Computed values

Calculations on the InGaNAs(11-20) surface in R3m (3.7 Å film) with DFT-PBE (remark: doubtful: it includes the strain energy of another functional's geometry) yield a surface energy per unit area of 0.45 J m-2.
With DFT-PBEsol, we obtain for the Rh2O3(II)-type In2O3(100) surface (8.0 Å film) a surface energy per unit area of 1.13 J m-2.
Calculations on the RuCo3Al4(110) surface in P4/mmm (6.1 Å film) with DFT-PBEsol yield a surface energy per unit area of 2.46 J m-2.
Calculations on the ordered In0.5Ga0.5As0.5Sb0.5(11-20) surface in R3m (6.4 Å film) with DFT (LDA) yield a surface energy per unit area of 0.53 J m-2.
With PET-OMat-S (machine-learned potential), we obtain for the NiCuSe2S2(110) surface in P2/m (5.8 Å film) a surface energy per unit area of 0.15 J m-2.
Calculations on the ordered Zr0.5Ti0.5O2(100) surface in Pmma (5.8 Å film) with SevenNet-0 (machine-learned potential) yield a surface energy per unit area of 0.65 J m-2.
Calculations on the (010) surface of Ge2STe in Cm (6.0 Å film) with DFT-PBEsol yield a surface energy per unit area of 0.43 J m-2.
With SevenNet-0 (machine-learned potential), we obtain for the ordered GaP0.5Sb0.5(11-20) surface in P3m1 (4.1 Å film) a surface energy per unit area of 0.32 J m-2.
With DFT (LDA), we obtain for the cuprite Cu2O(111) surface (7.3 Å film) (remark: doubtful: it includes the strain energy of another functional's geometry) a surface energy per unit area of 1.13 J m-2.
With DFT (LDA), we obtain for the Mg2Ni(101) surface in I4/mcm (5.9 Å film) a surface energy per unit area of 1.25 J m-2.
Calculations on the (100) surface of AuCuAl4 in I422 (6.1 Å film) with DFT-PBEsol yield a surface energy per unit area of 1.25 J m-2.
Calculations on the RuAl2(100) surface in I4/mmm (4.7 Å film) with DFT-PBE yield a surface energy per unit area of 2.47 J m-2.
With RPBE, we obtain for the cubic BSb(110) surface (9.3 Å film) (remark: doubtful: it includes the strain energy of another functional's geometry) a surface energy per unit area of 1.05 J m-2.
With SevenNet-l3i5 (machine-learned potential), we obtain for the (010) surface of TaMo4 in Fmmm (6.7 Å film) a surface energy per unit area of 2.28 J m-2.
With DFT-PBEsol, we obtain for the Y2AlSi2(100) surface in Immm (4.1 Å film) a surface energy per unit area of 1.46 J m-2.
With PET-OMAD-S (machine-learned potential), we obtain for the ordered Ca0.5Sr0.5O2(100) surface in I422 (7.3 Å film) a surface energy per unit area of 0.99 J m-2.
Calculations on the InAlPBi(11-20) surface in R3m (6.5 Å film) with SevenNet-0 (machine-learned potential) yield a surface energy per unit area of 0.39 J m-2.
Calculations on the BC2N(110) surface in P2221 (7.7 Å film) with MACE-MPA-0 (machine-learned potential) yield a surface energy per unit area of 1.86 J m-2.
Calculations on the RbFe2Bi2(101) surface in I4/mmm (10.5 Å film) with DFT-PBE (remark: doubtful: it includes the strain energy of another functional's geometry) yield a surface energy per unit area of 0.54 J m-2.
Calculations on the Cu(001) surface (14.3 Å film) with WC (remark: doubtful: it includes the strain energy of another functional's geometry) yield a surface energy per unit area of 1.81 J m-2. When Cu (Fm-3m) is measured, the mean surface energy is 1.65 J/m².
Calculations on the TiWTe8(100) surface in P422 (19.3 Å film) with DFT-PBEsol yield a surface energy per unit area of 0.23 J m-2.
Calculations on the ordered Ga0.75Al0.25P0.5As0.5(010) surface in Cm (9.8 Å film) with DFT-PBEsol yield a surface energy per unit area of 0.80 J m-2.
Calculations on the In2AlP2Sb(010) surface in Imm2 (6.4 Å film) with DFT (LDA) yield a surface energy per unit area of 0.80 J m-2.
With DFT-PBE, we obtain for the Al2Cu(001) surface in C2/m (13.5 Å film) a surface energy per unit area of 0.71 J m-2.
Calculations on the (100) surface of Pt2GeSi in Pmma (7.5 Å film) with revPBE (remark: doubtful: it includes the strain energy of another functional's geometry) yield a surface energy per unit area of 0.47 J m-2.
Calculations on the (010) surface of HfTiSi2 in Pmc21 (10.3 Å film) with SevenNet-0 (machine-learned potential) yield a surface energy per unit area of 2.12 J m-2.
Calculations on the RbSmTe2(11-20) surface in R-3m (4.6 Å film) with DFT-PBEsol yield a surface energy per unit area of 0.39 J m-2.
With SevenNet-0 (machine-learned potential), we obtain for the NiAs-type CrTe(11-20) surface (6.0 Å film) a surface energy per unit area of 0.52 J m-2.
Calculations on the CuNbO3(11-20) surface in R-3c (7.7 Å film) with MACE-MPA-0 (machine-learned potential) yield a surface energy per unit area of 0.56 J m-2.
Calculations on the (101) surface of tetragonal WSi2 in I4/mmm (5.9 Å film) with DFT-PBE (remark: doubtful: it includes the strain energy of another functional's geometry) yield a surface energy per unit area of 2.26 J m-2.
Calculations on the Hg3SeTe2(11-20) surface in P3m1 (4.5 Å film) with DFT (LDA) (remark: doubtful: it includes the strain energy of another functional's geometry) yield a surface energy per unit area of 0.34 J m-2.
With PET-OMAD-S (machine-learned potential), we obtain for the CsCl-type YAu(110) surface (7.6 Å film) a surface energy per unit area of 0.97 J m-2.